First-principles data

[PET-MAD-S 1.6 (machine-learned potential)] AgBiSF2 in Cmcm: formation energy = -1.48 eV atom⁻¹
[r2SCAN+SOC] tetragonal CaPtAu2 in P4/mmm, #123: formation energy = -0.59 eV atom⁻¹
[SevenNet-0 (machine-learned potential)] Cu3Au-type Mn3Ge: formation energy = -0.06 eV atom⁻¹
[TM] Ta4ZnGeC2 in P-6m2: formation energy = -0.51 eV atom⁻¹
[GGA-PBEsol] orthorhombic Mg2CdZnTe2Se2 in Pmm2, #25: formation energy = -0.73 eV atom⁻¹
[vdW-DF2] Cd2ZnTe3 in Cmc21 (remark: doubtful: it includes the strain energy of another functional's geometry): formation energy = -0.41 eV atom⁻¹
[GGA-PBEsol] cubic Li2PtIn in F-43m, #216: formation energy = -0.56 eV atom⁻¹
[GGA-PBEsol] Ba4AsBr5 in Immm: formation energy = -2.08 eV atom⁻¹
[HSE06 hybrid DFT] trigonal InGe2SbSe5 in P3m1, #156 (remark: doubtful: it includes the strain energy of another functional's geometry): formation energy = -0.27 eV atom⁻¹
[r2SCAN meta-GGA] In3GaP2Sb2 in Pmm2: formation energy = -0.26 eV atom⁻¹
[MACE-MPA-0 (machine-learned potential)] rhombohedral HfNbMo3 in R3m, #160: formation energy = -0.09 eV atom⁻¹
[OFR2] hexagonal WNi2Al in P63/mmc, #194: formation energy = -0.17 eV atom⁻¹